{"compound": "V2HF", "space_group": "P-4m2", "system": "on the lattice of Ti2HF", "method": "PBE", "electronic DOS in a window of about ±0.2 eV centered on the Fermi energy [states/eV per atom]": 0.647, "mean magnitude of the group velocity on the Fermi surface [10⁵ m/s]": 2.457, "spin polarization near the Fermi level [%]": 18.77}